HSE03 gives KHSe (space group R3m) a cell volume per atom of 27 Å^3/atom.
optB86b-vdW predicts that Pd4Mo (space group R-3m) has a cell volume per atom of 15 Å^3/atom.
rVV10 predicts that H3F2 (space group P1) (at 4.5 GPa) has a softest optical mode frequency at q = 0 (negative if unstable) of 59.97 cm⁻¹.
DFT-HSE06 gives YCO (space group C2/m) (on the lattice of LaCO) a calculated E_g^dir of 4.834 eV.
DFT-PBEsol gives RbNaTeCl6 (space group P312) (-3.6% uniaxial strain along [1-100], other dimensions held) an elastic strain energy of 2.560 meV per atom and a uniaxial normal stress (compression negative) of -0.704 GPa.
PET-MAD-S 1.6 (machine-learned potential) predicts that MgGa2GeN4 (space group I-4) has a formation energy of -0.7 eV/atom.
DFT-HSE06 predicts that PbSnF4 (space group Amm2) (remark: doubtful: it relaxed to a cell whose proportions differ from the given one's by over 8%) has a maximum zone-centre phonon frequency ω_max of the modelled cell of 365.5 cm⁻¹.
PET-OMat-S (machine-learned potential) gives BaSb2Al2O7 (space group R32) (-1.2% uniaxial strain along [11-20]) an elastic strain energy of 0.680 meV per atom and a uniaxial normal stress (compression negative) of -1.004 GPa.
DFT-r2SCAN gives GaVO4 (space group I-4) an elastic constant C33 of 38.92 GPa, an elastic constant C44 of 4.10 GPa and a VRH Poisson's ratio of 0.131.
rev-vdW-DF2 predicts that Rh3Sn (space group Pm-3m) has an incompressibility of 214 GPa.
DFT-r2SCAN predicts that YTiMoIr2 (space group I-4m2) has a room-temperature resistivity of 29 micro-ohm cm.
r2SCAN+SOC predicts that Ba3Ca (space group Cmmm) has a formation energy of 0.0 eV/atom.